Simulation summary

Q: What does r²SCAN give for In on Si's site with added H near the interface of pseudomorphic Si0.75Ge0.25 on Si(001) (3.4 Å from interface 1 on the Si side) (remark: one site in one model; not checked against measurements)?
A: The binding energy (positive if bound) relative to interstitial H 6.8 Å into the Si (Fermi level at the VBM of Si0.75Ge0.25) is 0.96 eV, the binding energy (positive if bound) relative to interstitial H 6.8 Å into the Si (Fermi level at mid-gap of Si0.75Ge0.25) is 0.96 eV and the binding energy (positive if bound) relative to interstitial H 6.8 Å into the Si (Fermi level at the CBM of Si0.75Ge0.25) is 0.42 eV.

Task: estimate the PBEsol on HSE06 geometries result for Ru(Zr) in monoclinic zirconium oxide (charge -3, spin 1/2, about C1 symmetry, nucleus: Zr with 7 O at 2.01 to 2.30 Å and 1 Ru at 2.79 Å, 2.79 Å from the atom with the most spin) (remark: hardly checked against measurements for such a metal; this charge is never the stable one; the isotropic part lacks core polarization).
Answer: axial ⁹¹Zr hyperfine coupling b (A∥ = a + 2b) 0.66 MHz

Q: What does r2SCAN+rVV10 give for wurtzite GaN with Be on 25% of the cation sites and Hf on 25% of the cation sites (stress-free, one quasi-random Ga24Be12Hf12N48 cell, lowest unconstrained path found for polarization reversal in 48 formula units) (remark: not checked against measurements)?
A: The switching barrier is 64.4 meV per formula unit.

Q: What does r2SCAN ΔSCF on r2SCAN+rVV10 geometries give for an O atom (in a molecule with no bond to the surface; bonded to C; one of 6 alike) of intact adsorbed dicobalt hexacarbonyl tert-butylacetylene on hydroxyl-covered (0001) face of alpha-Al2O3 bearing 15.3 bridged OH groups per square nanometre (adsorbate coverage of 0.73 per nm²) (remark: not checked against measurements)?
A: The initial-state part of the O 1s shift (relative to O bonded to C in gaseous CCTBA) is -0.19 eV.

Q: What does HSE06 ΔSCF on r2SCAN+rVV10 geometries give for an N atom (bonded to 2 C and Si, and to Ti of the surface) of intact adsorbed trimethyl(pyrrolidino)silane on hydroxylated anatase TiO2(001) surface (4.7 terminal OH/nm²) (adsorbate coverage of 0.78 per nm²) (remark: its lab check passed, but had no case like this; the real surface's full reconstruction is left out; at best metastable, as a reacted form is lower)?
A: The core-level N 1s binding energy (from the vacuum level of the adsorbate-free surface, calibrated to one measured line) is 404.00 eV.

Task: estimate the r2SCAN ΔSCF result for an O atom (neighbours Ga at 1.87 Å (which has 3 O), Ga at 1.88 Å (5 O), Ga at 1.98 Å (5 O); 3.06 Å from the defect) at an O vacancy (charge 0; the missing O was bonded to 3 Ga; nearest metals Ga at 1.4 Å, Ga at 1.6 Å, Ga at 2.0 Å, Zn at 3.4 Å and Ga at 3.5 Å) in amorphous Ga-Zn-O with Ga:Zn = 2:1 (remark: not checked against measurements; a learned potential made the glass).
Answer: core-level O 1s binding-energy shift (relative to its element's mean in the defect-free film) -0.52 eV

Task: estimate the r2SCAN+rVV10 result for initially bare Au(100), after adsorbing 17.8 Cl per nm² (1.34 nm² cell) (remark: a lower structure may exist; a rebuilt layer, which a real surface needn't reach).
Answer: mean Bader charge (added Cl bonded to 2 Au, with at least one of those over 0.6 Å above it) -0.37 e and mean Cl-Au bond length (added Cl bonded to 2 Au, with at least one of those over 0.6 Å above it) 2.425 Å

Task: estimate the r2SCAN+rVV10 on rescaled r2SCAN geometries result for C(i) in ditantalum nitride (P-31m) (most stable configuration, C chemical potential from CH4 (reactant) and H2 (product)) (remark: not checked against measurements; the lowest interstitial has a host atom off its site, which may take a high barrier to reach; in the undisturbed crystal it would dissolve less, bind to vacancies more strongly and perhaps move faster).
Answer: solution energy (without zero-point energy) 0.86 eV and solution energy (with zero-point energy from r2SCAN) 0.32 eV

Q: What does PBEsol on HSE06 geometries give for Al on Ga's site next to Fe on Ga's site in beta-Ga2O3 (C2/m) (charge 0, spin 5/2, on the Ga site with 6 O at a mean 2.00 Å and the Ga site with 6 O at a mean 2.00 Å, about C1 symmetry, nucleus: Fe with 6 O at 1.96 to 2.14 Å, part of the defect and with the most spin)?
A: The net spin on the atom (in its Voronoi cell) is 4.057 electrons.

Task: estimate the r²SCAN result for the C-F pair (interstitial C and F off-centre on a vacant Ir site) in Ir (Fm-3m) (108-site supercell, 3.89 Å apart, sharing no host neighbours, C beside 6 Ir, F beside 3 Ir) (remark: not checked against measurements; may include binding to the vacancy beside F; the interaction reaches far, so further shells and periodic images may matter).
Answer: binding energy (positive if they attract) 0.443 eV

Task: estimate the HSE06 ΔSCF on r2SCAN geometries result for a Zn atom (with a share of the trapped electrons; neighbours O at 2.03, 2.04 and 2.08 Å; nearest metal Ga at 2.48 Å; 2.61 Å from the defect) at interstitial H (charge -1; as a hydroxyl; nearest metals Zn at 2.4 Å, Zn at 2.5 Å, Zn at 2.5 Å, Zn at 2.6 Å and Ga at 2.8 Å) in amorphous Ga-Zn-O with Ga:Zn = 1:5 (remark: not checked against measurements; a learned potential made the glass; metals trap two of the electrons, and in HSE06 such forms are almost never as stable as charge +1; includes a lasting rearrangement of the glass; without the cell's charged background, about 0.2 eV higher per unit of positive charge).
Answer: core-level Zn 2p binding-energy shift (relative to its element's mean in the defect-free film) 0.17 eV

Q: What does r2SCAN+rVV10 give for the reaction SiH3* → SiH2* + H* (decomposition of an adsorbed fragment; the group's H moves to a surface Si atom that is three or more bonds from its site) at the two atoms of one dimer (Si-SiH3 and Si-H) on otherwise clean silicon (001) surface with 2×1 periodicity and a single germanium atom immediately below the reaction site (A = 2.36 nm² per surface cell) (remark: a bare dimer is flat rather than buckled in some state; a structure isn't fully relaxed)?
A: The zero-point correction to the activation barrier is -0.11 eV.

Q: What does ωB97M-V/SMD//B3LYP-D4 give for the aqueous cleavage of the Si-O bond of Si(OH)2F-OSiH3 (a cluster model of SiO2) by F⁻ (1 further explicit water, etchant at 1 mol/L, associative path) (remark: this method missed its lab check; with so few waters the separated reactants lie too high, so the etchant seems too reactive)?
A: The electronic energy of the reactant complex relative to the separated reactants is -70.7 kJ/mol, the electronic energy of the first transition state relative to the separated reactants (Si-F forms) is -68.5 kJ/mol, the electronic energy of the intermediate relative to the separated reactants (adduct) is -97.3 kJ/mol, the electronic energy of the second transition state relative to the separated reactants (Si-O breaks and H transfer) is -33.1 kJ/mol and the electronic energy of the product complex relative to the separated reactants is -90.3 kJ/mol.

Q: What does HSE06+D3(BJ) give for the Mo_Si substitutional defect near the interface of amorphous SiO2 on 1L MoS2 (3.1 Å into the amorphous SiO2 from interface 2, at a site bonded to 4 O, Fermi level at the VBM of monolayer MoS2, against bcc Mo and Si) (remark: one site in one model; a hybrid's energy for a metal is a doubtful reference; not checked against measurements)?
A: The formation energy (charge +1) is 3.88 eV.

Q: What does TASK give for an As vacancy near the interface of HfO2 on Ga-terminated GaAs(001) (7.6 Å into the GaAs from interface 1, the upper cation-terminated (001) face of GaAs against HfO2, at a site bonded to 4 Ga) (remark: one site in one model; a metastable level in HSE06; the same calculation in HSE06 missed its lab check)?
A: The transition level above valence band of GaAs (+1/0) is 0.56 eV and the transition level above valence band of GaAs (0/-1) is 0.42 eV.

Q: What does rev-vdW-DF2 give for an ordered monolayer of the carboxylic acid C19H38O2 (R-COOH → RCOO* + H*, R = octadecyl, H* on a surface anion) on bare tetragonal SrTiO3(001), SrO-ended (4.95 molecules per nm², 3 per cell) (remark: this kind of calculation missed its lab check; such tilts were far too large)?
A: The mean tilt of the tails from the surface normal is 32 degrees.

Q: What does PBEsol ΔSCF on r2SCAN+rVV10 geometries give for a surface Hf atom (bonded to 4 O and 3 Cl, and to O of the adsorbate; 1.9 Å below the adsorbate-free surface's top heavy atom) beside intact adsorbed HCOOH on chlorinated monoclinic HfO2(-111) surface holding 6.9 bridging and 2.3 terminal Cl per nm² (adsorbate coverage of 0.76 per nm²) (remark: its lab check passed, but had no case like this; less sure for a transition metal in a compound)?
A: The core-level Hf 4f7/2 binding-energy shift (relative to the substrate's own line) is 0.36 eV.

Q: What does HSE06 on r2SCAN geometries give for a Ga atom (bonded to 5 O; 3.79 Å from the defect) at an O vacancy with one H 3.5 Å away (charge -1; as H on metal; the missing O was bonded to 2 In and 1 Ga; the metals nearest to the vacant site are In at 1.7 Å, In at 1.8 Å, In at 2.1 Å, In at 3.0 Å and In at 3.6 Å) in a-InGaZnO (In:Ga:Zn = 4:1:1) (remark: such values missed their lab check; a learned potential made the glass; it may ionize in a larger cell; metals trap two of the electrons, and in HSE06 such forms are almost never as stable as charge +1)?
A: The quadrupole coupling C_Q of ⁷¹Ga is -6.8 MHz.

Task: estimate the r2SCAN+rVV10 result for the band of the symmetric N-H stretch of weakly hydrogen-bonded NH2 bonded to Al (2 modes per cell) at the reacting site before the step N-H* + N-Hf(NH2)3* → (N)2Hf(NH2)2* + NH3 (earlier: HfCl4 binds at N-H and loses Cl as HCl, then NH3 replaces the grafted group's Cl with NH2, releasing HCl (three times)) on AlN(10-10), with one NH2 on each top Al and one H on each top N (0.9 nm² cell).
Answer: harmonic wavenumber of the band's lowest mode 3460 cm-1 and harmonic wavenumber of the band's highest mode 3490 cm-1

Task: estimate the DD-PBE0 on HSE06 geometries result for the P(Ge)–Hf(Ge) center in hexagonal germanium oxide (charge 0, spin 1/2, about C1 symmetry, nucleus: Hf with 5 O at 1.92 to 2.23 Å, part of the defect, 4.63 Å from the atom with the most spin) (remark: this charge is never the stable one).
Answer: net spin on the atom (in its Voronoi cell) 0.004 electrons

Q: What does PBE0-D3(BJ)/SMD//B3LYP-D4 give for the aqueous-phase reaction between HF and SiH2(NH2)2 forming SiHF(NH2)2 and H2 (1 mol dm⁻³ in pure water, undissociated forms, no explicit solvent) (remark: checked against only a few measurements; the continuum hydrates HF too weakly)?
A: The Gibbs energy of reaction at 25 °C is -122.5 kJ/mol.

Q: What does LDA on PBEsol geometries give for amorphous Ru36Al24O40 (melt-quenched) (remark: its elements have begun to separate, so it may depend on the cell's size; a learned potential made the glass)?
A: The density of states at the Fermi level is 0.43 states/(eV atom).

Q: What does HSE give for the V(Ge)–In(Ge) center in germanium (at the measured lattice, charge -2, spin 1/2, about C2h symmetry, nucleus: Ge with 4 Ge at 2.45 to 2.48 Å, 4.16 Å from the atom with the most spin, mean of 4 alike) (remark: probably depends on the cell's size; sensitive to the k-mesh; the isotropic part lacks core polarization)?
A: The principal ⁷³Ge hyperfine value (smallest in size) is -1.36 MHz, the principal ⁷³Ge hyperfine value (middle in size) is -1.41 MHz and the principal ⁷³Ge hyperfine value (largest in size) is -3.61 MHz.

Q: What does PBEsol + harmonic transition-state theory on rescaled r2SCAN geometries and vibrations give for migration of the O interstitial in tungsten mononitride (Pm-3m) (at the energy minimum O displaces one N atom and sits on its lattice site) (remark: not checked against measurements; the lowest interstitial has a host atom off its site, which may take a high barrier to reach; in the undisturbed crystal it would dissolve less, bind to vacancies much more strongly and perhaps move faster; the barrier for three-dimensional diffusion is at rougher settings; one hop wasn't confirmed by a DFT saddle, so a barrier may be higher; a lower path may have been missed; reaching this path from the most stable site may cost more)?
A: The log10 of the diffusivity in m²/s (100 °C) is -81.6, the log10 of the diffusivity in m²/s (400 °C) is -48.3, the log10 of the diffusivity in m²/s (800 °C) is -32.8, the activation energy of diffusion (Arrhenius slope at 400 °C) is 5.53 eV and the log10 of the diffusion prefactor D0 in m²/s (400 °C) is -6.8.

Q: What does one-shot HSE06 on r2SCAN+rVV10 orbitals and geometries give for a free-standing (101) film of 6 cation layers cut from tetragonal (P42/nmc) Hf0.5Zr0.5O2 (indexed on a 3.6 × 3.6 × 5.2 Å cell, Hf and Zr in alternate planes, with 2 H2O taken up on each face, doped with 1 Si for Hf per 45 Å² cell, dopants in the second cation layer at the face with the higher vacuum level before doping) (remark: not checked against measurements)?
A: The solution energy (taking up α-cristobalite and giving off monoclinic HfO2) is 0.717 eV per Si.

Task: estimate the GGA-PBEsol result for the band of the bend of OH bonded to Hf and Si (one mode per cell) at the reacting site after the step In-O-H* + HfCl4 → In-O-HfCl3* + HCl (earlier: InMe3 binds at O-H and loses Me as CH4, then H2O replaces the grafted group's Me with OH, releasing CH4 (twice)) on α-cristobalite SiO2(101) with 4.9 single silanols per nm² (1.6 nm² cell) (remark: not checked against measurements; another conformer than in r2SCAN+rVV10; the product may have lower forms).
Answer: infrared intensity (per cell, field normal to the surface) 65 km/mol

Q: What does binary-encounter-Bethe (BEB) theory on G0W0 levels//ωB97X-D3(BJ) give for gaseous MoO2EtCl (name: chloro(ethyl)dioxomolybdenum) (remark: not checked against measurements)?
A: The electron-impact ionization rate coefficient (Maxwellian electrons, kT = 2 eV) is 2.1e-16 m³/s, the electron-impact ionization rate coefficient (Maxwellian electrons, kT = 3 eV) is 2.3e-15 m³/s, the electron-impact ionization rate coefficient (Maxwellian electrons, kT = 5 eV) is 1.8e-14 m³/s and the electron-impact ionization rate coefficient (Maxwellian electrons, kT = 10 eV) is 1e-13 m³/s.

Q: What does r2SCAN on HSE06 geometries give for Sc on Si's site in 3C-SiC (F-43m) (3C polytype, charge 0, spin 1/2, about C3v symmetry, nucleus: Si with 4 C at 1.87 to 1.88 Å, 1.87 Å from the atom with the most spin, mean of 3 alike) (remark: the isotropic part lacks core polarization)?
A: The isotropic ²⁹Si hyperfine coupling a is 23.4 MHz and the axial ²⁹Si hyperfine coupling b (A∥ = a + 2b) is 1.03 MHz.

Q: What does r²SCAN give for an O atom (bonded to 3 In; to 3 In and 1 Ga without the defect; 3.65 Å from the defect) at an O vacancy holding one H (charge -1; as H on metal; the missing O was bonded to 3 In and 1 Ga; nearest metals Ga at 1.7 Å, In at 2.0 Å, In at 2.4 Å, In at 2.7 Å and In at 2.9 Å) in amorphous In-Ga-O with In:Ga = 1:1 (remark: such values missed their lab check; a learned potential made the glass; the structure isn't a minimum in HSE06; it may ionize in a larger cell; metals trap two of the electrons, and in HSE06 such forms are almost never as stable as charge +1)?
A: The quadrupole coupling C_Q of ¹⁷O is 3.05 MHz and the field-gradient asymmetry η is 0.26.

Task: estimate the B2GP-PLYP-D3(BJ)//ωB97X-D3(BJ) result for the gas-phase dissociation SeH(NEt2) → SeH + NEt2 (remark: not checked against measurements).
Answer: bond dissociation energy at 0 K 1.98 eV

Task: estimate the B3LYP-D4/C-PCM result for the aqueous SiF3-H + H2O reaction (Si–H cleavage assisted by NH3) (1 M etchant, 3 more waters treated explicitly, associative channel) (remark: this method missed its lab check).
Answer: Gibbs energy rise at 25 °C (between the two points that set ωB97M-V's barrier) 95.7 kJ/mol

Q: What does RPBE//r2SCAN+rVV10 give for the reaction Si-H* + VOCl3 → Si-VOCl2* + HCl (ligand exchange on a hydrogen-ended surface) on Si(100)-(2×1):H, one H per surface dimer atom (A = 1.18 nm² per surface cell) (remark: not checked against measurements; includes a rearrangement after desorption)?
A: The desorption energy of the gaseous product is -0.76 eV.